Simulation summary

Within DFT-r2SCAN, Sr2Ag2In (P4/mbm, #127) is found to have an optical absorption per unit volume of a small spherical particle in water between 400 and 700 nm of 33 μm²/μm³ and an optical absorption per unit volume of a small spherical particle in water between 700 and 1350 nm of 7.2 μm²/μm³.
YMo2Al4 (I4/mmm, #139) was studied in DFT-r2SCAN, where its optical absorption per unit volume of a small spherical particle in water between 400 and 700 nm equals 15 μm²/μm³ and its optical absorption per unit volume of a small spherical particle in water between 700 and 1350 nm equals 5.7 μm²/μm³.
Within DFT-r2SCAN, Ag7Zn5Sn (Imm2) is found to have an optical absorption per unit volume of a small spherical particle in water between 400 and 700 nm of 10 μm²/μm³ and an optical absorption per unit volume of a small spherical particle in water between 700 and 1350 nm of 2.9 μm²/μm³.
Y4C2Te (R-3m, #166) was studied in r2SCAN+rVV10, where its optical absorption per unit volume of a small spherical particle in water between 400 and 700 nm equals 14 μm²/μm³ and its optical absorption per unit volume of a small spherical particle in water between 700 and 1350 nm equals 5.7 μm²/μm³.
SrCu3Sn2 (C2/m, #12) was studied in DFT-r2SCAN, where its optical absorption per unit volume of a small spherical particle in water between 400 and 700 nm equals 19 μm²/μm³ and its optical absorption per unit volume of a small spherical particle in water between 700 and 1350 nm equals 6.9 μm²/μm³.
Within DFT-r2SCAN, Sr2Pd6AuSb (C2/m, #12) is found to have an optical absorption per unit volume of a small spherical particle in water between 400 and 700 nm of 20 μm²/μm³ and an optical absorption per unit volume of a small spherical particle in water between 700 and 1350 nm of 6.0 μm²/μm³.
Pd2RhSe2 (Ibam, #72) was studied in DFT-r2SCAN, where its optical absorption per unit volume of a small spherical particle in water between 400 and 700 nm equals 16 μm²/μm³ and its optical absorption per unit volume of a small spherical particle in water between 700 and 1350 nm equals 4.6 μm²/μm³.
Within DFT-r2SCAN, Y2Ag7 (Cmcm) is found to have an optical absorption per unit volume of a small spherical particle in water between 400 and 700 nm of 27 μm²/μm³ and an optical absorption per unit volume of a small spherical particle in water between 700 and 1350 nm of 5.2 μm²/μm³.